Compound	Space group	Case	Method	Remark	Result
AlCd2AgS4	Cm	-	HSE06 hybrid DFT	-	average volume per atom 23.5 Å3/atom
Ga3PSe3	Pmn21	-	r2SCAN+rVV10	-	magnetic moment 0.00 μB per atom
Cd3Ti4	I4/mmm	-	DFT (PBEsol)	-	largest atomic magnetic moment 0.51 μ_B; spontaneous magnetization 0.00 T; magnitude of the spin polarisation of the Fermi-level density of states 0.00 %; magnetic energy difference ΔE = E_other − EFM (lowest-energy other order) -7 meV per magnetic atom
GaBiO4	Cmmm	-	HSE06 hybrid DFT	-	calculated band gap 1.09 eV
Ba3Sc2WO9	P-3m1	-	DD-r2SCANH with spin-orbit coupling	-	difference between the lowest direct and fundamental band gaps (E_dir − Eg) in DD-r2SCANH 0.07 eV
ScBiSe3	P2_1/m	(10-1) facet	r2SCAN+rVV10	-	ionization potential (IP) 5.74 eV
Ir3ThB2	P6/mmm	-	r2SCAN meta-GGA	the magnetic order is undecided	magnetic moment 0.00 μB per atom
InY2	P6_3/mmc	-	r2SCAN+rVV10, from the optical spectrum	-	ħω_p (Drude) 1.52 eV